Simulation summary

[HISS] vacant O site near the boundary between non-crystalline Al2O3 and non-crystalline In3GaZn2O8, mixed Ga/In/Zn coordination (1/2/1), 3.9 Å inside a-In3GaZn2O8 from interface 1 (remark: one site in one model; one charge is only metastable; the glass itself may hold the carrier; the defect moves or rebonds away from this site; not converged with the cell's size; a lower structure may be missing; the same calculation in HSE06 missed its lab check): transition level above valence band of amorphous In3GaZn2O8 (+2/0) = 3.33 eV
[HISS] O_i point defect near the interface of a-HfO2 on a-In3GaZn2O8, a-HfO2 side, 2.8 Å from interface 1, nearest neighbors 3 Hf and 1 O (q = +2), 3 Hf (q = -2) (remark: one site in one model; the glass itself may hold the carrier; the defect moves or rebonds away from this site; the same calculation in HSE06 missed its lab check): transition level above valence band of amorphous In3GaZn2O8 (+2/0) = 0.10 eV